1. monoclinic HfO2 (P21/c), Re on Hf's site, net spin 3 μB at charge 0 and 2 μB at charge -1: DD-r²SCAN (remark: the host also self-traps holes; such values missed their lab check) emission FWHM at 0 K for hole capture in charge state -1 0.54 eV
2. 4H-CSi, Tc substitutional on Si, Si(k) site, total magnetization 2 μ_B (q = +1) and 1 μ_B (q = 0): DFT-HSE06 (remark: such values missed their lab check) PL FWHM (0 K, electron capture, initial charge +1) 0.32 eV, emission FWHM at 0 K for hole capture in charge state 0 0.33 eV
3. diamond cubic Si (Fd-3m), Ni on Si's site, net spin 1 μB at charge -1 and 2 μB at charge -2: DFT-r2SCAN (remark: the spin is unsure; one charge would lose its carrier to a band; such values missed their lab check) emission FWHM at 0 K for hole capture in charge state -2 0.10 eV
4. monoclinic O2Zr, S substitutional on O, O sublattice position coordinated by 3 Zr atoms, mean separation 2.09 Å, total spin magnetization 0 μB (charge state 0), 1 μB (charge state -1): DFT-HSE06 (remark: the host also self-traps holes; such values missed their lab check) emission FWHM at 0 K for hole capture in charge state -1 0.52 eV
5. β-N4Si3 (P6_3/m), Ag substitutional on Si, spin-polarized, total moment 2 μB at charge state -1 and 1 μB at charge state -2: DFT-HSE06 (remark: such values missed their lab check) PL FWHM (0 K, electron capture, initial charge -1) 0.49 eV, emission FWHM at 0 K for hole capture in charge state -2 0.47 eV
6. wurtzite GaN (P6_3mc), Sb substitutional on N, spin-polarized, total moment 2 μB at charge state +2 and 1 μB at charge state +1: DFT-HSE06 (remark: the spin is unsure; such values missed their lab check) PL FWHM (0 K, electron capture, initial charge +2) 0.37 eV
7. alpha-Al2O3 (R-3c), vacant Al site, net magnetization 2 μB (q = +1), 3 μB (q = 0), metastable geometry for q = +1: DFT-r2SCAN (remark: may be a broken-symmetry spin state; the spin is unsure; such values missed their lab check) PL FWHM (0 K, electron capture, initial charge +1) 0.55 eV